Calculated properties

crystal; space group; method; result
Ga9Ni2Sc3; Immm; r2SCAN meta-GGA; "calculated density 6.54 g/cm³; energy above the convex hull of competing phases 29 meV per atom; cohesive energy 3.89 eV/atom; total DOS at the Fermi energy 0.34 per eV per atom"
Al2MnSi; P21/c; r2SCAN meta-GGA; "calculated density 3.84 g/cm³; energy above the convex hull of competing phases 90 meV per atom; cohesive energy 3.93 eV/atom"